Compound & Space group & Case & Method & Result \\
\hline
Pd3Bi & Pmma & (010) surface, ending in half a plane of PdBi over 2 Pd & DFT-r2SCAN & work function φ 4.37 eV \\
RbLaF4 & Pnma & (101) surface, ending in Rb over F and F, from the bulk band edges & DFT-r2SCAN & electron affinity 0.24 eV \\
LaV$_{3}$O$_{9}$ & P2$_{1}$/m & vanadium interstitial & DFT-HSE06 & donor level (+1/0) above E$_{v}$ 2.97 eV; donor level (+1/0) below E$_{c}$ 1.23 eV \\
CaSc$_{2}$O$_{4}$ & Fd$\bar{3}$m & self-trapped hole polaron & DFT-r2SCAN & E$_{ST}$ 0.47 eV; energy level above the valence band maximum 1.62 eV; structural distortion energy ΔE$_{dist}$ 1.15 eV \\